Q: What does ωB97M-V//ωB97X-D3(BJ) give for the dissociation of TiFCl3⁻ into TiFCl2 and Cl⁻ in the gas phase (remark: not checked against measurements; unsure, as CCSD(T) disagrees)?
A: The D(0 K) is 3.00 eV.

Q: What does HSE06-D3(BJ)//r2SCAN+rVV10 give for the reaction Al* + 3 F* + HBr(g) → Al vacancy + AlF2Br(g) + HF(g) at a top Al atom (originally bonded to 3 F and 3 O) on surface-fluorinated α-Al2O3(0001), 10.2 F nm⁻² (in a rebuilt form of the surface, 1.37 nm² cell) (remark: r2SCAN+rVV10 missed its lab check on which materials etch; the starting site has a lower form; the surface has many rebuilt forms, and lower ones may exist)?
A: The overall reaction energy per atom removed is 4.68 eV.

Task: estimate the RPBE-D3//r2SCAN+rVV10 result for AlMe3 adsorbed on α-cristobalite SiO2(101) with 4.9 Si-CH3 per nm² (coverage 0.61 per nm², intact) (remark: not checked against measurements; counts from the monomer, though the vapour can be largely dimers).
Answer: adsorption energy, defined as E(adsorbate/surface) − E(surface) − E(free adsorbate) -0.41 eV

Q: What does ωB97M-V//PBE0-D3(BJ) give for the gas-phase reaction GaBr3(CO) → GaBr3 + CO (remark: this method missed its lab check)?
A: The bond dissociation enthalpy at 298 K is 22.1 kJ/mol, the ΔGr at 298 K and 1 bar is -17 kJ/mol, the ΔGr at 500 K and 1 bar is -45 kJ/mol and the ΔGr at 700 K and 1 bar is -72 kJ/mol.